First-principles data

gaseous NiOI⁺ (singlet, rearranged, cation of: iodooxonickel) was studied in ωB97X-D3(BJ) (remark: lacks the spin-orbit correction), where its harmonic wavenumber (mode 1 of 3 in ascending order) equals 146 cm-1, its harmonic wavenumber (mode 2 of 3 in ascending order) equals 455 cm-1 and its harmonic wavenumber (mode 3 of 3 in ascending order) equals 672 cm-1.